Computed values

We ran r²SCAN on ZrVRu (Imma, no. 74) and found that its elastic constant (C11) is 244 GPa, its elastic constant (C12) is 129 GPa, its elastic constant (C13) is 182 GPa, its elastic constant (C22) is 346 GPa, its elastic constant (C23) is 140 GPa and its elastic constant (C33) is 276 GPa.